{"compound": "amorphous silicon boron barium oxynitride (Si0.56B0.28Ba0.16O0.713N0.658)", "method": "r2SCAN+rVV10", "remark": "a learned potential made the glass", "average bond length [Å]": 1.995, "per-atom formation energy [eV atom⁻¹]": -2.00}
{"compound": "amorphous Si0.56K0.3B0.14O1.48", "method": "r2SCAN+rVV10", "remark": "a learned potential made the glass", "average bond length [Å]": 2.152, "per-atom formation energy [eV atom⁻¹]": -2.77}
{"compound": "amorphous boron calcium aluminum oxynitride (B0.58Ca0.37Al0.05O0.604N0.474)", "method": "r2SCAN+rVV10", "remark": "a learned potential made the glass", "average bond length [Å]": 1.995, "per-atom formation energy [eV atom⁻¹]": -2.13}
{"compound": "amorphous silicon boron magnesium oxynitride (Si0.5B0.27Mg0.23O1.401N0.156)", "method": "r2SCAN+rVV10", "remark": "a learned potential made the glass", "average bond length [Å]": 1.697, "per-atom formation energy [eV atom⁻¹]": -2.63}
{"compound": "amorphous silicon boron calcium oxynitride (Si0.54B0.25Ca0.21O1.405N0.174)", "method": "r2SCAN+rVV10", "remark": "a learned potential made the glass", "average bond length [Å]": 1.813, "per-atom formation energy [eV atom⁻¹]": -2.72}
{"compound": "amorphous Si54K30B16 oxide", "method": "r2SCAN+rVV10", "remark": "a learned potential made the glass", "average bond length [Å]": 2.130, "per-atom formation energy [eV atom⁻¹]": -2.76}